[HSE06] GaMn (Cmcm): calculated band gap = 0.00 eV
[rSCAN] 2H-Ge, +2.4% (11-20) biaxial strain, out-of-plane dimension fixed: energy relative to the unstrained cell = 13.97 meV/atom, mean in-plane stress, positive in tension = 3.878 GPa
[HSE06] C16 NiZr2, +1.5% [110] uniaxial strain: lowest optical phonon at the zone centre (negative if imaginary) = 122.9 cm⁻¹
[PBEsol] Ag2RuSc3 (P4/mmm) (remark: without LO-TO splitting): top optical phonon = 291 cm⁻¹